Computed values

SrRu2Ge2 [I4/mmm], r2SCAN structure / r2SCAN + spin-orbit coupling / ballistic conductance per area (across the (001) plane): 0.228 ×10¹⁵ S/m² / ballistic conductance per area (across the (100) plane): 0.284 ×10¹⁵ S/m² / ballistic conductance per area (across the (110) plane): 0.291 ×10¹⁵ S/m² / ballistic conductance per area (across the (101) plane): 0.292 ×10¹⁵ S/m² / ballistic conductance per area (across the (111) plane): 0.294 ×10¹⁵ S/m²
LuNiGe3 [Cmmm, orthorhombic], geometry optimized at the r²SCAN level, axis convention c < a < b / r2SCAN / ballistic conductance per area (across the (001) plane): 0.430 ×10¹⁵ S/m² / ballistic conductance per area (across the (100) plane): 0.462 ×10¹⁵ S/m² / ballistic conductance per area (across the (010) plane): 0.201 ×10¹⁵ S/m² / ballistic conductance per area (across the (110) plane): 0.455 ×10¹⁵ S/m² / ballistic conductance per area (across the (101) plane): 0.413 ×10¹⁵ S/m² / ballistic conductance per area (across the (011) plane): 0.425 ×10¹⁵ S/m²
ScFeB4 [Pbam], r2SCAN structure, axes c < a < b / LAK / ballistic conductance per area (across the (001) plane): 0.259 ×10¹⁵ S/m² / ballistic conductance per area (across the (100) plane): 0.277 ×10¹⁵ S/m² / ballistic conductance per area (across the (010) plane): 0.299 ×10¹⁵ S/m² / ballistic conductance per area (across the (110) plane): 0.285 ×10¹⁵ S/m² / ballistic conductance per area (across the (101) plane): 0.266 ×10¹⁵ S/m² / ballistic conductance per area (across the (011) plane): 0.262 ×10¹⁵ S/m²
fcc lithium / LAK (remark: not checked against measurements) / ballistic conductance per area (across the (001) plane): 0.746 ×10¹⁵ S/m² / ballistic conductance per area (across the (110) plane): 0.796 ×10¹⁵ S/m² / ballistic conductance per area (across the (111) plane): 0.782 ×10¹⁵ S/m² / ballistic conductance per area (mean over all planes): 0.778 ×10¹⁵ S/m²
AgBiO3 [R-3], r2SCAN structure / PBEsol / ballistic conductance per area (across the (0001) plane): 0.0644 ×10¹⁵ S/m² / ballistic conductance per area (across the (10-10) plane): 0.0548 ×10¹⁵ S/m² / ballistic conductance per area (across the (11-20) plane): 0.0547 ×10¹⁵ S/m² / ballistic conductance per area (across the (10-11) plane): 0.0567 ×10¹⁵ S/m²
C15 CuBe2 / r2SCAN + spin-orbit coupling (remark: not checked against measurements) / ballistic conductance per area (across the (001) plane): 0.572 ×10¹⁵ S/m² / ballistic conductance per area (across the (110) plane): 0.560 ×10¹⁵ S/m² / ballistic conductance per area (across the (111) plane): 0.551 ×10¹⁵ S/m² / ballistic conductance per area (mean over all planes): 0.563 ×10¹⁵ S/m²
MgNiGe [Pnma, orthorhombic], r2SCAN-relaxed structure, b < a < c / PBEsol / ballistic conductance per area (across the (111) plane): 0.587 ×10¹⁵ S/m²
Li2Rh3B2 [Pbam, orthorhombic], geometry optimized at the r²SCAN level, axis convention c < a < b / LAK / ballistic conductance per area (across the (001) plane): 0.388 ×10¹⁵ S/m² / ballistic conductance per area (across the (100) plane): 0.323 ×10¹⁵ S/m² / ballistic conductance per area (across the (010) plane): 0.289 ×10¹⁵ S/m² / ballistic conductance per area (across the (110) plane): 0.311 ×10¹⁵ S/m² / ballistic conductance per area (across the (101) plane): 0.367 ×10¹⁵ S/m² / ballistic conductance per area (across the (011) plane): 0.375 ×10¹⁵ S/m²
NbPSe [Immm, orthorhombic], crystal structure from r²SCAN, cell edges a, b, c in order of increasing length / r2SCAN + spin-orbit coupling / ballistic conductance per area (across the (001) plane): 0.215 ×10¹⁵ S/m² / ballistic conductance per area (across the (100) plane): 0.323 ×10¹⁵ S/m² / ballistic conductance per area (across the (010) plane): 0.332 ×10¹⁵ S/m² / ballistic conductance per area (across the (110) plane): 0.350 ×10¹⁵ S/m² / ballistic conductance per area (across the (101) plane): 0.317 ×10¹⁵ S/m² / ballistic conductance per area (across the (011) plane): 0.326 ×10¹⁵ S/m²
YAlSi [Cmcm], r2SCAN structure, axes a < c < b / HSE06 / ballistic conductance per area (across the (111) plane): 0.435 ×10¹⁵ S/m²
Ca2MgPt2 [Immm, orthorhombic], crystal structure from r²SCAN, cell edges a, b, c in order of increasing length / LAK / ballistic conductance per area (across the (001) plane): 0.384 ×10¹⁵ S/m² / ballistic conductance per area (across the (100) plane): 0.524 ×10¹⁵ S/m² / ballistic conductance per area (across the (010) plane): 0.554 ×10¹⁵ S/m² / ballistic conductance per area (across the (110) plane): 0.548 ×10¹⁵ S/m² / ballistic conductance per area (across the (101) plane): 0.527 ×10¹⁵ S/m² / ballistic conductance per area (across the (011) plane): 0.523 ×10¹⁵ S/m²
ZrRu3C [Pm-3m], r2SCAN structure / LAK / ballistic conductance per area (across the (001) plane): 0.459 ×10¹⁵ S/m² / ballistic conductance per area (across the (110) plane): 0.423 ×10¹⁵ S/m² / ballistic conductance per area (across the (111) plane): 0.433 ×10¹⁵ S/m²
PtSn4-type IrSn4, geometry optimized at the r²SCAN level, axis convention c < a < b / PBEsol / ballistic conductance per area (across the (111) plane): 0.414 ×10¹⁵ S/m²
YRh5 [P6/mmm, hexagonal] / PBEsol (remark: not checked against measurements; the lattice has imaginary phonons at 295 K in one or more functionals) / ballistic conductance per area (across the (0001) plane): 1.16 ×10¹⁵ S/m² / ballistic conductance per area (across the (10-10) plane): 0.897 ×10¹⁵ S/m² / ballistic conductance per area (across the (11-20) plane): 0.934 ×10¹⁵ S/m² / ballistic conductance per area (across the (10-11) plane): 1.13 ×10¹⁵ S/m² / ballistic conductance per area (mean over all planes): 1.05 ×10¹⁵ S/m²
CaZnSi [P63/mmc, hexagonal], at the r2SCAN equilibrium geometry / LAK / ballistic conductance per area (across the (0001) plane): 0.0468 ×10¹⁵ S/m² / ballistic conductance per area (across the (10-10) plane): 0.0525 ×10¹⁵ S/m² / ballistic conductance per area (across the (11-20) plane): 0.0526 ×10¹⁵ S/m² / ballistic conductance per area (across the (10-11) plane): 0.0521 ×10¹⁵ S/m²
La3Sn5 [Cmcm, orthorhombic], r2SCAN-relaxed structure, b < a < c / r2SCAN / ballistic conductance per area (across the (111) plane): 0.273 ×10¹⁵ S/m²
Ca5Pb3 [P63/mcm, hexagonal], at the r2SCAN equilibrium geometry / HSE06 / ballistic conductance per area (across the (0001) plane): 0.344 ×10¹⁵ S/m² / ballistic conductance per area (across the (10-10) plane): 0.132 ×10¹⁵ S/m² / ballistic conductance per area (across the (11-20) plane): 0.130 ×10¹⁵ S/m² / ballistic conductance per area (across the (10-11) plane): 0.283 ×10¹⁵ S/m²
V2GaC [P63/mmc], r2SCAN structure / r2SCAN / ballistic conductance per area (across the (0001) plane): 0.441 ×10¹⁵ S/m² / ballistic conductance per area (across the (10-10) plane): 0.700 ×10¹⁵ S/m² / ballistic conductance per area (across the (11-20) plane): 0.697 ×10¹⁵ S/m² / ballistic conductance per area (across the (10-11) plane): 0.698 ×10¹⁵ S/m²
CaRh2B2 [Fddd, orthorhombic], crystal structure from r²SCAN, cell edges a, b, c in order of increasing length / r2SCAN / ballistic conductance per area (across the (001) plane): 0.124 ×10¹⁵ S/m² / ballistic conductance per area (across the (100) plane): 0.196 ×10¹⁵ S/m² / ballistic conductance per area (across the (010) plane): 0.206 ×10¹⁵ S/m² / ballistic conductance per area (across the (110) plane): 0.202 ×10¹⁵ S/m² / ballistic conductance per area (across the (101) plane): 0.197 ×10¹⁵ S/m² / ballistic conductance per area (across the (011) plane): 0.186 ×10¹⁵ S/m²
half-Heusler MgNiBi, at the r2SCAN equilibrium geometry / r2SCAN / ballistic conductance per area (across the (001) plane): 0.669 ×10¹⁵ S/m² / ballistic conductance per area (across the (110) plane): 0.656 ×10¹⁵ S/m² / ballistic conductance per area (across the (111) plane): 0.683 ×10¹⁵ S/m²
Mo2RuB2 [Pnnm, orthorhombic], geometry optimized at the r²SCAN level, axis convention c < a < b / PBEsol / ballistic conductance per area (across the (001) plane): 0.742 ×10¹⁵ S/m² / ballistic conductance per area (across the (100) plane): 0.444 ×10¹⁵ S/m² / ballistic conductance per area (across the (010) plane): 0.609 ×10¹⁵ S/m² / ballistic conductance per area (across the (110) plane): 0.527 ×10¹⁵ S/m² / ballistic conductance per area (across the (101) plane): 0.698 ×10¹⁵ S/m² / ballistic conductance per area (across the (011) plane): 0.730 ×10¹⁵ S/m²
LiGe [I41/a, tetragonal], at the r2SCAN equilibrium geometry / r2SCAN + spin-orbit coupling (remark: its Fermi surface is small, so slight doping could change this greatly) / ballistic conductance per area (across the (001) plane): 0.0424 ×10¹⁵ S/m² / ballistic conductance per area (across the (100) plane): 0.0489 ×10¹⁵ S/m² / ballistic conductance per area (across the (110) plane): 0.0494 ×10¹⁵ S/m² / ballistic conductance per area (across the (101) plane): 0.0456 ×10¹⁵ S/m² / ballistic conductance per area (across the (111) plane): 0.0465 ×10¹⁵ S/m²
B2 YRh, at the r2SCAN equilibrium geometry / r2SCAN / ballistic conductance per area (across the (001) plane): 0.478 ×10¹⁵ S/m² / ballistic conductance per area (across the (110) plane): 0.517 ×10¹⁵ S/m² / ballistic conductance per area (across the (111) plane): 0.534 ×10¹⁵ S/m²
BaPdAs [P-6m2, hexagonal], at the r2SCAN equilibrium geometry / r2SCAN (remark: without dispersion, so weakly bound layers or chains may lie too far apart) / ballistic conductance per area (across the (0001) plane): 0.118 ×10¹⁵ S/m² / ballistic conductance per area (across the (10-10) plane): 0.500 ×10¹⁵ S/m² / ballistic conductance per area (across the (11-20) plane): 0.508 ×10¹⁵ S/m² / ballistic conductance per area (across the (10-11) plane): 0.406 ×10¹⁵ S/m²
AuPb3 [I-42m, tetragonal], at the r2SCAN equilibrium geometry / HSE06 / ballistic conductance per area (across the (001) plane): 0.444 ×10¹⁵ S/m² / ballistic conductance per area (across the (100) plane): 0.320 ×10¹⁵ S/m² / ballistic conductance per area (across the (110) plane): 0.318 ×10¹⁵ S/m² / ballistic conductance per area (across the (101) plane): 0.429 ×10¹⁵ S/m² / ballistic conductance per area (across the (111) plane): 0.414 ×10¹⁵ S/m²
LaPdSb [P63/mmc], r2SCAN structure / PBEsol (remark: without dispersion, so weakly bound layers or chains may lie too far apart) / ballistic conductance per area (across the (0001) plane): 0.0468 ×10¹⁵ S/m² / ballistic conductance per area (across the (10-10) plane): 0.0805 ×10¹⁵ S/m² / ballistic conductance per area (across the (11-20) plane): 0.0807 ×10¹⁵ S/m² / ballistic conductance per area (across the (10-11) plane): 0.0758 ×10¹⁵ S/m²
stannite Cu2HgSnTe4, at the r2SCAN equilibrium geometry / PBEsol (remark: without dispersion, so weakly bound layers or chains may lie too far apart; its Fermi surface is small, so slight doping could change this greatly; it has a gap, or nearly one, in some functional, so may be no metal) / ballistic conductance per area (across the (001) plane): 0.0253 ×10¹⁵ S/m² / ballistic conductance per area (across the (100) plane): 0.0269 ×10¹⁵ S/m² / ballistic conductance per area (across the (110) plane): 0.0277 ×10¹⁵ S/m² / ballistic conductance per area (across the (101) plane): 0.0273 ×10¹⁵ S/m² / ballistic conductance per area (across the (111) plane): 0.0277 ×10¹⁵ S/m²
BaPb [Cmcm, orthorhombic], geometry optimized at the r²SCAN level, axis convention c < a < b / r2SCAN / ballistic conductance per area (across the (001) plane): 0.160 ×10¹⁵ S/m² / ballistic conductance per area (across the (100) plane): 0.125 ×10¹⁵ S/m² / ballistic conductance per area (across the (010) plane): 0.0597 ×10¹⁵ S/m² / ballistic conductance per area (across the (110) plane): 0.120 ×10¹⁵ S/m² / ballistic conductance per area (across the (101) plane): 0.152 ×10¹⁵ S/m² / ballistic conductance per area (across the (011) plane): 0.151 ×10¹⁵ S/m²
CaAuGa [Pnma, orthorhombic], r2SCAN-relaxed structure, b < a < c / LAK / ballistic conductance per area (across the (111) plane): 0.414 ×10¹⁵ S/m²
CaGaN [P4/nmm, tetragonal], at the r2SCAN equilibrium geometry / LAK / ballistic conductance per area (across the (001) plane): 0.121 ×10¹⁵ S/m² / ballistic conductance per area (across the (100) plane): 0.362 ×10¹⁵ S/m² / ballistic conductance per area (across the (110) plane): 0.373 ×10¹⁵ S/m² / ballistic conductance per area (across the (101) plane): 0.329 ×10¹⁵ S/m² / ballistic conductance per area (across the (111) plane): 0.356 ×10¹⁵ S/m²
Ba5Al5Sn [P-6m2, hexagonal], at the r2SCAN equilibrium geometry / HSE06 / ballistic conductance per area (across the (0001) plane): 0.111 ×10¹⁵ S/m² / ballistic conductance per area (across the (10-10) plane): 0.144 ×10¹⁵ S/m² / ballistic conductance per area (across the (11-20) plane): 0.151 ×10¹⁵ S/m² / ballistic conductance per area (across the (10-11) plane): 0.152 ×10¹⁵ S/m²
V3CAs [Cmcm, orthorhombic], r2SCAN-optimized geometry with lattice parameters a < c < b / HSE06 / ballistic conductance per area (across the (001) plane): 0.592 ×10¹⁵ S/m² / ballistic conductance per area (across the (100) plane): 0.594 ×10¹⁵ S/m² / ballistic conductance per area (across the (010) plane): 0.452 ×10¹⁵ S/m² / ballistic conductance per area (across the (110) plane): 0.582 ×10¹⁵ S/m² / ballistic conductance per area (across the (101) plane): 0.621 ×10¹⁵ S/m² / ballistic conductance per area (across the (011) plane): 0.581 ×10¹⁵ S/m²